Within ωB97M-V//r²SCAN+rVV10, the reaction BuSH → SBu* + H* (by S-H scission, opening one of the surface's Si-Si bonds; BuSH = butanethiol) on Si(100) (2×1) reconstructed surface with every dimer atom capped by one H (1.18 nm² cell) (remark: not checked against measurements) is found to have a ΔE, separated reactants → adsorbed products of -0.95 eV.
one N atom replacing one O atom in a-InGaZnO4 at a reduced density of 5.24 g/cm³ (at an O site originally bonded to Ga at 1.81 Å, Ga at 1.86 Å, Zn at 2.00 Å) was studied in r2SCAN meta-GGA (remark: a learned potential made the glass; not checked against measurements, and a related check on crystals missed; one site in one model; in a larger cell the conduction band may take its electrons), where its reaction energy for filling the oxygen vacancy with ½N2 (charge state 0 → -1, Fermi level at the CBM, negative if favorable) equals 1.05 eV and its reaction energy for filling the oxygen vacancy with ½N2 (charge state +2 → -1, Fermi level at the CBM, negative if favorable) equals 0.26 eV.
Within RPBE, Si DB with Si_2O backbonding near the interface of HfO2/SiO2/Si(001) (0.6 Å into the Si from interface 1, the upper (001) face of Si against SiO2, total charge 0, reaction: Si-H + H2O → Si-OH + H2) (remark: one path at one site in one model; not checked against measurements) is found to have a ΔE‡ (forward) of 3.10 eV.
Migration of the H interstitial in HfC in Fm-3m was studied in r2SCAN meta-GGA (remark: not checked against measurements), where its migration barrier for 3D diffusion without ZPE correction equals 0.72 eV and its migration energy for three-dimensional diffusion including zero-point energy equals 0.56 eV.
Within DFT-LDA, wurtzite GaN with La on 16.7% of the cation sites ((0001) film at -2% biaxial strain, one quasi-random Ga40La8N48 cell, single domain) (remark: not checked against measurements) is found to have an elastic stiffness C11 of 280 GPa, an elastic stiffness C12 of 153 GPa, an elastic stiffness C13 of 119 GPa, an elastic stiffness C33 of 311 GPa and an elastic stiffness C44 of 59 GPa.
Within transition-state theory on r²SCAN+rVV10, the reaction Mo(CO)6 → Mo(CO)5* + CO* at a full inhibitor layer of methanesulfonic acid (bound by MeSO3H → CH3SO3* + ½ H2; 5.9 per nm²), less one molecule per cell, on bare Mo(110) (1.54 nm² cell, gas at 10 Pa) (remark: not checked against measurements; an unconfirmed saddle; the reference layer relaxed to a lower form; with estimated vibrations) is found to have a log10 of the pre-exponential factor for the reaction from the adsorbed state in s⁻¹ at 250 °C of 9.0 and a log10 of the rate constant from the adsorbed state in s⁻¹ at 250 °C of -0.3.
The reaction O-H* + TiCl4 → O-TiCl3* + HCl (first ligand exchange) on hydroxylated wurtzite ZnO(10-10), with 3.0 terminal OH, 3.0 bridging OH and 3.0 H2O per nm² (1.34 nm² cell) was studied in rev-vdW-DF2//r²SCAN+rVV10 (remark: r2SCAN+rVV10 missed its lab check on barriers; a lower path may exist; other bonds change too), where its surface reaction barrier from the adsorbed reactant, E_act equals 0.81 eV, its saddle-point energy relative to the separated reactants equals -0.36 eV, its reverse activation energy from the adsorbed products equals 0.68 eV and its energetic span of the reaction path, desorption included (largest rise from any state to a later one) equals 0.81 eV.
Within PBE0-D3(BJ)//ωB97X-D3(BJ), the gas-phase dissociative electron attachment e⁻ + RuMe3 → RuMe2 + CH3⁻ (remark: not checked against measurements) is found to have a thermochemical reaction threshold ΔE(0 K) of 2.48 eV.
Within HSE06 on r²SCAN geometries, an O atom (bonded to 3 Ga; 3.15 Å from the defect) at interstitial H (charge -1; as a hydroxyl; nearest metals Ga at 2.5 Å, Ga at 2.5 Å, Ga at 2.8 Å, Ga at 3.0 Å and Ga at 3.0 Å) in amorphous Ga2O3 (a-Ga2O3) (remark: such values missed their lab check; a learned potential made the glass; metals trap two of the electrons, and in HSE06 such forms are almost never as stable as charge +1; includes a lasting rearrangement of the glass) is found to have a NQCC C_Q for ¹⁷O of 5.80 MHz.
Within HSE06 hybrid DFT, the Rh_{Si} defect in β-Si3N4 in P63/m (remark: less sure for a partly filled d or f shell; the host's gap may be too narrow) is found to have a (0/+) charge transition level above the VBM of 1.12 eV, a donor ionization energy (0/+) of 4.65 eV, an acceptor ionization energy (-/0) of 2.13 eV, a (-/0) charge transition level below the CBM of 3.63 eV, a (2-/-) charge transition level above the VBM of 3.31 eV and a (2-/-) charge transition level below the CBM of 2.45 eV.
Within HISS + transition-state theory with a kT/h prefactor, the Si2N• dangling-bond center near the nitrided SiO2/Si(110) interface (0.3 Å into the amorphous SiO2 from interface 2, total charge +1, reaction: N-H + H in a bond of the channel → bare N + H2) (remark: one path at one site in one model; the atom ends bonded to another, not bare; a route with other bond changes is lower; not checked against measurements) is found to have a log10(k_reverse [s⁻¹]) at 125 °C, incl. ZPE of -12.7 and a log10(k_reverse [s⁻¹]) at 400 °C, incl. ZPE of -2.0.
wurtzite GaN with La on 41.7% of the cation sites (stress-free, one quasi-random Ga28La20N48 cell) was studied in HSE06 hybrid DFT (remark: not checked against measurements), where its electromechanical coupling factor kt² equals 5.6 %.